{"formula": "GaAlO₃", "sg": "R3c, no. 161", "xc": "AM05", "enthalpy of formation [eV per atom]": -2.44}
{"formula": "Ga₂AlAs₂Sb", "sg": "I4̄m2, no. 119", "case": "+1% biaxial strain in the (001) plane", "xc": "DFT (PBE)", "volume per atom [A^3/atom]": 26.0}
{"formula": "ordered Sc₀.₂₅In₀.₇₅N", "sg": "Pm3̄m, no. 221", "case": "+2.4% uniaxial strain along [111], other dimensions held", "xc": "PBE0", "remark": "doubtful: the step to a band edge, which was taken from another method's bands, may not hold here", "theoretical minimum direct band gap [eV]": 1.946}
{"formula": "FeTeSe", "sg": "Pmn2₁, no. 31", "case": "+2% biaxial strain in the (001) plane, other dimensions held", "xc": "DFT (LDA)", "remark": "doubtful: the gap is so narrow that the bands may be crossed or inverted", "theoretical minimum direct band gap [eV]": 0.474}